With MACE-MPA-0 (machine-learned potential), we obtain for tetragonal VMnZn6 intermetallic in P4/mmm, tetragonal (-2.4% biaxial strain in (001), no Poisson relaxation) an energy difference ΔE with respect to the unstrained lattice of 12.77 meV per atom and an avg. in-plane stress (+ = tension) of -6.363 GPa.
Calculations on monoclinic Au3Ag2In2Bi3 intermetallic in C2/m, monoclinic (+4.5% shear, axes [100] and [010]) with PET-OMat-S (machine-learned potential) yield an energy difference ΔE with respect to the unstrained lattice of 1.388 meV per atom and a τ of 0.337 GPa.
Calculations on orthorhombic tridymite (SiO2) in C2221 (+1.5% uniaxial strain along [100], other dimensions held) with WC yield an energy difference ΔE with respect to the unstrained lattice of 0.630 meV per atom and an applied uniaxial stress (σ > 0 for tension) of 0.941 GPa.
With EAM (force field), we obtain for cubic Fe7Ni intermetallic in Im-3m, cubic (under uniaxial strain of +1.5% in the [110] direction) an energy difference ΔE with respect to the unstrained lattice of 1.623 meV per atom and an applied uniaxial stress (σ > 0 for tension) of 2.985 GPa.
Calculations on a two-dimensional crystal of ordered W0.5Mo0.5Se2 (in-plane εxx = εyy = +2.4%) with Stillinger-Weber (force field) yield an energy difference ΔE with respect to the unstrained lattice of 15.49 meV per atom and an average in-plane stress σ2D (+ tensile, − compressive) of 3.142 N/m.
With WC, we obtain for B20 CoSi ((001) plane strained biaxially by -3%) an energy difference ΔE with respect to the unstrained lattice of 27.50 meV per atom.
With GGA-PBEsol, we obtain for monoclinic PtNi4Zn5 intermetallic in C2/m, monoclinic (under uniaxial strain of -3% in the [100] direction) an energy difference ΔE with respect to the unstrained lattice of 4.151 meV per atom and an applied uniaxial stress (σ > 0 for tension) of -3.399 GPa.
Calculations on tetragonal ordered Cd0.5Hg0.5S in P-4m2, tetragonal (+2.25% shear, axes [110] and [001]) with CHGNet 0.3.0+D3(BJ) (machine-learned potential) yield an energy difference ΔE with respect to the unstrained lattice of 0.585 meV per atom and a τ of 0.319 GPa.
Calculations on tetragonal ordered Mg0.5Zn0.5O in P-4m2, tetragonal (+3% shear, axes [100] and [001]) with rigid-ion Morse (force field) yield an energy difference ΔE with respect to the unstrained lattice of 2.092 meV per atom and a τ of 1.883 GPa.
With GGA-PBEsol, we obtain for monoclinic scandium tantalum oxide ScTaO4 in Pc, monoclinic ((010) plane strained biaxially by +1%) an energy difference ΔE with respect to the unstrained lattice of 1.592 meV per atom and an avg. in-plane stress (+ = tension) of 2.504 GPa.
Calculations on Pb2HfZrO6 in I4mm (-1% biaxial strain in the (110) plane) with r²SCAN yield an energy difference ΔE with respect to the unstrained lattice of 2.904 meV per atom and an avg. in-plane stress (+ = tension) of -3.060 GPa.
With MACE-MPA-0+D3(BJ) (machine-learned potential), we obtain for monoclinic Ga6P3As2Sb in Cm, monoclinic ((010) plane strained biaxially by -1%) an energy difference ΔE with respect to the unstrained lattice of 1.992 meV per atom and an avg. in-plane stress (+ = tension) of -1.440 GPa.